Calculated properties

When a neutral La-on-Al antisite in La2RhAl4Ge2 (C2/m) (36-atom cell) is calculated with PBEsol, the electronic DOS in a window of about ±0.4 eV centered on the Fermi energy is 0.432 states/eV per atom.

We ran LDA (VWN) on a P-for-Se substitution (P_Se) (next to 6 Sn) in Sn2GeSeTe2 (P3m1, no. 156) (sublattice concentration 1/6) and found that its calculated largest energy gap near the Fermi level is 0.271 eV and its calculated occupied-unoccupied gap is 0.000 eV.

When TaNb2W3C3 (P3m1, no. 156) is calculated with r²SCAN+SOC, the electronic DOS in a window of about ±0.4 eV centered on the Fermi energy is 0.349 states/eV per atom.

When a Si-for-Ge substitution (Si_Ge) in HfTaGe (I4/mmm, no. 139) (sublattice concentration 1/10) is calculated with r2SCAN, the ΔE_sub is -0.23 eV.

We ran HSE06 on the (110) surface of NiTaO4 (I41md) (9.3 Å film) and found that its surface energy is 0.89 J/m2.

We ran PBEsol on the Cr2CoGe(110) surface (F-43m, no. 216) (6.0 Å thick film) (remark: doubtful) and found that its avg. NN distance r_NN is 2.375 Å, its z_max − z_min of the slab's atomic positions is 4.585 Å and its shortest interatomic contact is 2.340 Å.

When a neutral Sr vacancy (site 2 of 2) in RbKSr2I6 (R3) (30-atom cell) is calculated with HSE06, the calculated largest energy gap near the Fermi level is 3.631 eV, the calculated occupied-unoccupied gap is 0.792 eV, the cell spin magnetic moment is 2 μ_B and the maximum local spin moment is 0.525 μ_B.

We ran PBEsol on Ba6MgPbO2 (Fm-3m) and found that its average volume per atom is 32.3 A^3/atom.

We ran r2SCAN on Mn substituting for V in V3Co (Pm-3n) (1 in 24) (remark: doubtful) and found that its electronic DOS in a window of about ±0.4 eV centered on the Fermi energy is 0.910 states/eV per atom, its spin polarisation in the vicinity of the Fermi level is 3.91 %, its cell spin magnetic moment is 2.462 μ_B and its maximum local spin moment is 2.477 μ_B.

When La2ScPd4Sb3 (P-4m2, no. 115) is calculated with MGGAC, the electronic DOS in a window of about ±0.4 eV centered on the Fermi energy is 0.492 states/eV per atom.

We ran PBEsol on a neutral vacancy on the Li sublattice (V_Li) in LiLa2CuO2S2 (P-4m2, no. 115) (periodic cell with 32 atoms) and found that its average outward breathing displacement of the defect's nearest neighbours is -0.007 Å and its largest displacement of a host atom is 0.078 Å.

We ran r2SCAN on a neutral vacancy on the Sr sublattice (V_Sr) (next to 2 S and 4 Se) in Sr4SSe3 (P2/c, no. 13) (periodic cell with 32 atoms) and found that its average outward breathing displacement of the defect's nearest neighbours is 0.093 Å and its largest displacement of a host atom is 0.174 Å.